| formula | symmetry | case | theory | remark | result |
|---|---|---|---|---|---|
| Al2NNiTi3 | Fd-3m | neutral point defect V_N, N-rich | r2SCAN | - | unrelaxed formation energy E_f 4.97 eV; ΔM_tot 0.0 μ_B |
| O7Rb2Se2 | C2/c | neutral point defect V_Se, Se-rich | r2SCAN | - | unrelaxed formation energy E_f 11.47 eV; ΔM_tot 0.0 μ_B |
| CuF2O3W | P21/m | neutral point defect V_W, W-rich | r2SCAN | - | unrelaxed formation energy E_f 19.16 eV; ΔM_tot 2 μ_B |
| ordered Hf0.25Zr0.75O2 | P1 | neutral point defect V_O, under O-rich growth conditions, 1a site at x = 0.81, y = 0.75, z = 0.3 | r2SCAN | - | unrelaxed formation energy E_f 6.48 eV; ΔM_tot 0.0 μ_B |
| Mg2PdRh | Fm-3m | neutral point defect V_Rh, Rh-rich | r2SCAN | - | unrelaxed formation energy E_f 0.97 eV; ΔM_tot 0.0 μ_B |
| InPd3 | Pm-3m | neutral point defect V_Pd, Pd-rich | r2SCAN | - | unrelaxed formation energy E_f 1.21 eV; ΔM_tot 0.0 μ_B |
| FeScSi | Pnma | neutral point defect V_Si, Si-rich | r2SCAN | - | unrelaxed formation energy E_f 3.11 eV; ΔM_tot 1.4 μ_B |
| MgSn(BO3)2 | R-3 | neutral B vacancy, B-rich | r2SCAN | - | unrelaxed formation energy E_f 11.29 eV; ΔM_tot 1 μ_B |
| MnOSe6Y4 | P63mc | neutral point defect V_O, O-rich | r2SCAN | - | unrelaxed formation energy E_f 6.94 eV; ΔM_tot 0.0 μ_B |
| α-VIr | Cmmm | neutral V vacancy, V-rich | r2SCAN | - | unrelaxed formation energy E_f 3.23 eV; ΔM_tot 2.1 μ_B |
| L12 Ni3Ge | Pm-3m | neutral Ge vacancy, Ge-rich | r2SCAN | - | unrelaxed formation energy E_f 3.04 eV |
| C17H15CdNO6 | C2/c | neutral point defect V_N, N-rich | r2SCAN+rVV10 | - | unrelaxed formation energy E_f 5.46 eV; ΔM_tot 1 μ_B |
| Ba2CaC6O6N6 | R-3 | neutral O vacancy, O-rich | r2SCAN | - | unrelaxed formation energy E_f 5.22 eV; ΔM_tot 0.0 μ_B |
| ordered In0.75Ga0.25Sb | P-43m | neutral point defect V_Sb, Sb-rich | r2SCAN+rVV10 | - | unrelaxed formation energy E_f 3.13 eV |
| Al3LaPd | I4mm | neutral point defect V_La, La-rich | r2SCAN | - | unrelaxed formation energy E_f 4.57 eV; ΔM_tot 0.0 μ_B |
| CuPt-ordered InAs0.5P0.5 | R3m | neutral point defect V_In, under In-rich growth conditions, 3a site at x = 0, y = 0, z = 0 | r2SCAN+rVV10 | - | unrelaxed formation energy E_f 4.49 eV |
| TaON | C2/m | neutral O vacancy, site 4i at 0.36 0 0.79, O-rich | r2SCAN | - | unrelaxed formation energy E_f 6.23 eV; ΔM_tot 0.0 μ_B |
| Rh3Sn5Y2 | Cmc21 | neutral point defect V_Y, under Y-rich growth conditions, 4a site at x = 0, y = 0.33, z = 0.02 | r2SCAN | - | unrelaxed formation energy E_f 3.32 eV; ΔM_tot 0.0 μ_B |
| perovskite CaNbO3 | - | neutral point defect V_Ca, Ca-rich | r2SCAN | - | unrelaxed formation energy E_f 2.99 eV; ΔM_tot 0.0 μ_B |
| La6MoO12 | R-3 | neutral point defect V_O, 18f site at (0.04, 0.18, 0.89), O-rich conditions | r2SCAN | - | unrelaxed formation energy E_f 5.70 eV; ΔM_tot 2 μ_B |
| Ca5N6Si2 | C2/m | neutral point defect V_Ca, Wyckoff site 4h, x = 0, y = 0.24, z = 0.5, calcium-rich growth | r2SCAN | - | unrelaxed formation energy E_f 6.60 eV |
| LaPd2Si2 | I4/mmm | neutral La vacancy, La-rich | r2SCAN | - | unrelaxed formation energy E_f 4.94 eV; ΔM_tot 0.0 μ_B |
| X2 phase yttrium oxyorthosilicate | - | neutral point defect V_O, 8f site at (0.2, 0.15, 0.68), O-rich conditions | r2SCAN | - | unrelaxed formation energy E_f 6.56 eV; ΔM_tot 0.0 μ_B |
| Ca3Pd | Pnma | neutral point defect V_Ca, 8d (0.17, 0.07, 0.67), Ca-rich chemical potentials | r2SCAN | - | unrelaxed formation energy E_f 1.77 eV |
| Bi2GeS4 | R-3m | neutral Bi vacancy, Bi-rich | r2SCAN+rVV10 | - | unrelaxed formation energy E_f 3.95 eV; ΔM_tot 1 μ_B |
| CuGeHf2 | P21/m | neutral point defect V_Cu, Cu-rich | r2SCAN | - | unrelaxed formation energy E_f 1.63 eV; ΔM_tot 0.0 μ_B |
| Dy6Mn23 | Fm-3m | neutral point defect V_Mn, 32f site at (0.12, 0.12, 0.12), Mn-rich conditions | r2SCAN | - | unrelaxed formation energy E_f 2.04 eV; ΔM_tot (excluding 4f moments) -5.2 μ_B |
| wurtzite aluminium nitride | P63mc | neutral point defect V_N, N-rich | r2SCAN | - | unrelaxed formation energy E_f 6.88 eV; ΔM_tot 1 μ_B |
| SrPt2ZnAl | I-4m2 | neutral Zn vacancy, Zn-rich | r2SCAN | - | unrelaxed formation energy E_f 1.67 eV; ΔM_tot 0.0 μ_B |
| SnTaS2 | P63/mmc | neutral Ta vacancy, Ta-rich | r2SCAN | - | unrelaxed formation energy E_f 4.91 eV; ΔM_tot 0.0 μ_B |
| Nb2Rh4Zn3 | C2/m | neutral point defect V_Zn, 4i site at (0.34, 0, 0.44), Zn-rich conditions | r2SCAN | - | unrelaxed formation energy E_f 2.08 eV; ΔM_tot 0.0 μ_B |
| InPd2Zr | Fm-3m | neutral point defect V_In, In-rich | r2SCAN | ends as Pd on In's site beside a vacancy of Pd | unrelaxed formation energy E_f 2.81 eV; ΔM_tot 0.0 μ_B |